Simulation summary

1L-HfSSe/1L-GaS by r²SCAN+rVV10 with HSE06 band edges => electron barrier from the lower sheet into the upper -1.25 eV
orthorhombic AgCuS(110) covered by tetragonal CuGaTe₂(110), lattice match 2 by r²SCAN+rVV10 => work of separation 0.333 J/m², shortest distance across 2.38 Å, interface dipole -0.232 eV
cubic ZrN(100) covered by cubic LaSe(100) by r²SCAN+rVV10 => work of separation 0.989 J/m², shortest distance across 2.92 Å, contact potential 0.131 eV
film of Sc on BeTe(110) by r2SCAN => interface energy -1.15 J/m²
ZrO₂ covered by Hf₃In by r²SCAN with HSE06 band edges (remark: a learned potential made the glass; doubtful) => hole barrier 4.27 eV
Ag(111) deposited on ZnO(101̄0) by r²SCAN+rVV10 with HSE06 band edges => electron barrier 0.382 eV; vs measured: Ag on ZnO: Schottky barrier for electrons = 0.8 eV ((0001) face, chemically cleaned, air-exposed, ideality factor 1.2, C-V)
Ti₃MoN₄ [No. 221], (310) surface plane by r2SCAN => surface energy 1.7 J/m2
cubic ZnS(111)A covered by hexagonal TlInS₂(0001) by r²SCAN+rVV10 => work of separation 0.312 J/m², shortest distance across 2.73 Å, interface dipole -0.165 eV
1L-MoₓW₁₋ₓS₂ (x = 0.5)/1L-HfS₂ by r²SCAN+rVV10 with HSE06 band edges (remark: this method failed a lab check: barrier for holes) => hole barrier from the lower sheet into the upper -0.798 eV
Fm-3m PtIn2(111) on P21/c Ba2Bi2O5(10-1) by r²SCAN+rVV10 => shortest distance across 2.27 Å, interface dipole 2.01 eV
cubic Cu(100) covered by cubic V₃Sn(100) by r²SCAN+rVV10 => work of separation 3.20 J/m², shortest distance across 2.51 Å, contact potential -0.130 eV
orthorhombic Ag₃PSe₄(110)/orthorhombic TiP₂S₆(110) interface by r²SCAN+rVV10 with HSE06 band edges => valence offset (film less substrate) 1.29 eV, conduction offset (film less substrate) 0.289 eV
cubic Cs(110)/tetragonal Ga₂AsP(112) [zincblende (110)] by r²SCAN+rVV10 with HSE06 band edges (remark: this method failed a lab check: a barrier's change between two metals on one substrate) => electron barrier 0.753 eV, hole barrier 1.01 eV
film of Cr₃Si on AlGaAs₂(110) by r2SCAN => interface energy 2.13 J/m²
hexagonal MoN(101̄0)/cubic ZnGa₂O₄(100) by r²SCAN+rVV10 with HSE06 band edges (remark: this method failed a lab check: a barrier's change between two metals on one substrate) => electron barrier -0.268 eV, hole barrier 4.69 eV
P63/mmc Hf(10-10) on P21/m Nb2Se3(10-1) by r²SCAN+rVV10 => work of separation 2.35 J/m², shortest distance across 2.61 Å, contact potential -0.791 eV
tetragonal SnO₂(110) covered by rhombohedral AgInO₂(011̄2), lattice match 2 by r²SCAN+rVV10 => work of separation 1.01 J/m², shortest distance across 2.13 Å, interface dipole -0.968 eV
rhombohedral CsGeI₃(112̄0) covered by cubic Cr(110) by r²SCAN+rVV10 => shortest distance across 2.47 Å, interface dipole -0.198 eV
R32 Ni3S2(01-12) on I41/amd NbBO4(100) by r²SCAN+rVV10 => shortest distance across 1.90 Å, interface dipole -0.572 eV
PtSe2 on ZrNCl by r²SCAN+rVV10 with HSE06 band edges => electron barrier from the lower sheet into the upper 0.429 eV
Fd-3m La2Hf2O7(110) on P21/c As2Se3(010) by r²SCAN+rVV10 with HSE06 band edges => valence offset (film less substrate) -1.07 eV, conduction offset (film less substrate) 2.87 eV
rhombohedral Pt₃Te₄(0001) covered by cubic Pt(110) by r²SCAN+rVV10 => work of separation 2.17 J/m², shortest distance across 2.47 Å, contact potential 0.629 eV
P43212 ZnP2(001) on F-43m ZnSe(100) by r²SCAN+rVV10 with HSE06 band edges => valence offset (film less substrate) 0.124 eV, conduction offset (film less substrate) -0.0929 eV
1L-MoSi₂N₄/1L-WTe₂ by HSE06 with r²SCAN's spin-orbit shift => calculated lower sheet's gap 1.14 eV, calculated upper sheet's gap 2.40 eV